Computed values

When ZrS2 (space group P6_3mc) is calculated with GGA-PBE, the hole mass (harmonic mean over directions) is 0.861 m_e.
When ordered Hf0.25Zr0.75O2 (space group Amm2) (ε_biax = +1% in the (010) plane, all other strains zero) is calculated with GGA-PBE (remark: doubtful), the hole mass (harmonic mean over directions) is 1.237 m_e.
We ran r²SCAN on InBN2 (space group R3m) (under 2.5 GPa) and found that its hole mass (harmonic mean over directions) is 0.398 m_e.
We ran PBE+D3 on a nanosheet of AuCl (+1% equibiaxial in-plane strain) (remark: doubtful) and found that its hole mass (harmonic mean over directions) is 0.558 m_e.
When YSc2InN4 (space group Pmmm) (+3% biaxial strain in the (100) plane) is calculated with GGA-PBEsol, the hole mass (harmonic mean over directions) is 0.554 m_e and the mean in-plane stress, positive in tension is 11.17 GPa.
When YScTa2O8 (space group C2) (sheared by +2.25% between the [100] and [010] axes) is calculated with LDA, the hole mass (harmonic mean over directions) is 2.030 m_e, the energy relative to the unstrained cell is 1.197 meV/atom and the shear stress is 1.537 GPa.
We ran PBE+D3(BJ) on Ca2PI (space group R-3m) (+1.2% uniaxial strain parallel to [11-20]) and found that its hole mass (harmonic mean over directions) is 0.677 m_e, its energy relative to the unstrained cell is 0.851 meV/atom and its uniaxial stress, positive in tension is 0.792 GPa.
We ran GGA-PBEsol on Al3AsSb2 (space group P3m1) (-1% biaxial strain in the (10-10) plane) and found that its hole mass (harmonic mean over directions) is 0.183 m_e, its energy relative to the unstrained cell is 2.019 meV/atom and its mean in-plane stress, positive in tension is -1.171 GPa.
We ran r²SCAN on Pb3Ti2SnO9 (space group Pm) (biaxially strained by +1.5% in the (001) plane) and found that its hole mass (harmonic mean over directions) is 0.635 m_e, its energy relative to the unstrained cell is 4.164 meV/atom and its mean in-plane stress, positive in tension is 3.494 GPa.
We ran LDA on CsRbClI (space group R3m) and found that its hole mass (harmonic mean over directions) is 1.341 m_e.
When beta-NaS (space group P63/mmc) is calculated with GGA-PBEsol (remark: doubtful), the hole mass (harmonic mean over directions) is 0.887 m_e.
We ran GLLB-SC on In2GaP3 (space group P3m1) (biaxially strained by +0.5% in the (0001) plane) and found that its hole mass (harmonic mean over directions) is 0.201 m_e.